DFT results

## CsMgCl3 (P63/mmc), (10-10) surface, 12.5 Å film
LDA results
surface energy: 0.20 J/m²

## MgSnAs2, (11-20)-cut slab, with a thickness of about 9 Å, orientation given in the ordered crystal's own axes
PBE results
ionization energy: 5.08 eV

## WGeSi (I4mm, No. 107), vanadium incorporated on the W sublattice, x_V = 11.1%
PBE results
density of states within about 0.4 eV of the Fermi level: 0.232 states/eV per atom

## Heusler TiAlRu2, Mn incorporated on the Ru sublattice, substituted fraction x = 1/16
PBEsol results
remark: doubtful
spin polarisation near the Fermi level: -5.08 %